DFT results

At the PBEsol ΔSCF on r²SCAN+rVV10 geometries level, a C atom (in C6H6N; bonded to H and 2 C, and to Y of the surface; one of 2 alike) of the adsorbed product of the step OH* + aniline → NHPh* + H2O on hydroxylated bixbyite Y2O3(111) surface with 3.1 bridging OH groups per nm² (adsorption density 0.52 nm⁻²) (remark: its lab check passed, but had no case like this; the product may have lower forms) shows a core-level C 1s binding energy (from the vacuum level of the adsorbate-free surface, calibrated to one measured line) of 288.39 eV.

According to HSE06 ΔSCF on r²SCAN+rVV10 geometries, a C atom (in C2F3O2; bonded to 2 O and C) of the adsorbed product of the step OH* + CF3COOH → O2CCF3* + H2O on amorphous SiO2 with 4.1 OH per nm² (coverage 0.69 per nm²) (remark: its lab check passed, but had no case like this; one small patch, and a learned potential made the glass; the surface is metastable, as it has a lower form; the product may have lower forms; less sure, as electrons probably drifted into a level that the hole pulls down) has a core-level C 1s binding energy (from the vacuum level of the adsorbate-free surface, calibrated to one measured line) of 296.18 eV.

According to RPBE ΔSCF on r²SCAN+rVV10 geometries, a C atom (bonded to 3 H and C; one of 3 alike) of gaseous tert-butylhydrazine (tBuNHNH2) (free molecule) has a core-level C 1s binding energy (from the vacuum level, calibrated to one measured line) of 290.18 eV and a core-level C 1s binding-energy shift (relative to C bonded to 4 H in gaseous CH4) of -0.66 eV.

At the PBEsol ΔSCF on r²SCAN+rVV10 geometries level, a C atom (bonded to 3 H and N; one of 4 alike) of intact adsorbed SiMe2(NMe2)2 on bare a-InGaZnO4 surface (adsorption density 0.86 nm⁻²) (remark: its lab check passed, but had no case like this; one small patch, and a learned potential made the glass) shows a core-level C 1s binding energy (from the vacuum level of the adsorbate-free surface, calibrated to one measured line) of 291.80 eV.

According to RPBE ΔSCF on r²SCAN+rVV10 geometries, a C atom (bonded to 3 H and C; one of 2 alike) of intact adsorbed HNEt2 on clean (110) surface of NiAl (adsorption density 1.08 nm⁻²) (remark: its lab check passed, but had no case like this; the hole is probably overscreened in this small cell) has a core-level C 1s binding energy (from the Fermi level, calibrated to one measured line) of 285.26 eV.

At the HSE06 ΔSCF on r²SCAN+rVV10 geometries level, a C atom (in C3H9HfO3; bonded to 3 H and O; one of 3 alike) of the adsorbed product of the step Si-H* + Hf(OMe)4 → Si-Hf(OMe)3* + MeOH on Si(100)-(2×1) with two H atoms per dimer, one at each end (adsorption density 0.85 nm⁻²) (remark: its lab check passed, but had no case like this; the product may have lower forms) shows a core-level C 1s binding energy (from the vacuum level of the adsorbate-free surface, calibrated to one measured line) of 291.61 eV.

According to PBEsol ΔSCF on r²SCAN+rVV10 geometries, a C atom (bonded to 2 H and 2 C; one of 2 alike) of intact adsorbed BuSH on clean Ru(0001) surface (adsorption density 0.99 nm⁻²) (remark: its lab check passed, but had no case like this; at best metastable, as a reacted form is lower; the hole is probably overscreened in this small cell) has a core-level C 1s binding energy (from the Fermi level, calibrated to one measured line) of 284.84 eV.

According to PBEsol ΔSCF on r²SCAN+rVV10 geometries, a C atom (bonded to 3 H and C; 4.0 Å above the adsorbate-free surface's top heavy atom) of intact adsorbed Si(OEt)4 on bare RuAl(110) (coverage 1.00 per nm²) (remark: its lab check passed, but had no case like this; at best metastable, as a reacted form is lower; the hole is probably overscreened in this small cell; a charge-transfer final state, so the main line may lie higher) has a core-level C 1s binding energy (from the Fermi level, calibrated to one measured line) of 284.99 eV.

According to RPBE ΔSCF on r²SCAN+rVV10 geometries, a C atom (bonded to 3 F and C; one of 2 alike) of intact adsorbed hexafluoroacetylacetone (enol) on bare, unpassivated NiSi(010) (space group No. 62, Pnma setting, b shortest) (adsorption density 0.89 nm⁻²) (remark: its lab check passed, but had no case like this; the thin slab distorts; the surface is metastable, as it has a lower form) has a core-level C 1s binding energy (from the Fermi level, calibrated to one measured line) of 291.59 eV.

According to HSE06 ΔSCF on r²SCAN+rVV10 geometries, a C atom (bonded to 2 F and C) of intact adsorbed hexafluorobutadiene on hydroxylated (-111) face of monoclinic-phase HfO2 bearing 2.3 terminal and 2.3 bridging OH groups per square nanometer (adsorption density 0.76 nm⁻²) (remark: its lab check passed, but had no case like this; a bond of the surface opens) has a core-level C 1s binding energy (from the vacuum level of the adsorbate-free surface, calibrated to one measured line) of 294.64 eV.

According to r²SCAN ΔSCF on r²SCAN+rVV10 geometries, a C atom (bonded to 2 F and C, and to Ti of the surface; one of 2 alike) of intact adsorbed hexafluorobutadiene on clean (100) surface of TiN (adsorption density 0.86 nm⁻²) (remark: its lab check passed, but had no case like this; partly dissociated, with a bond stretched by over 18%; at best metastable, as a reacted form is lower) has a core-level C 1s binding energy (from the Fermi level, calibrated to one measured line) of 287.34 eV.

According to PBEsol ΔSCF on r²SCAN+rVV10 geometries, a C atom (bonded to 3 H and N; one of 8 alike) of intact adsorbed Hf(NMe2)4 on pristine CoSi2(111) terminated by a complete Si–Co–Si triple layer (adsorption density 0.91 nm⁻²) (remark: its lab check passed, but had no case like this) has a core-level C 1s binding energy (from the Fermi level, calibrated to one measured line) of 285.40 eV.